Computed values

r²SCAN predicts that Sn(Al) in Al2SrTe4 (#66) (1/8 substitution) has a substitution energy E_sub of 1.59 eV.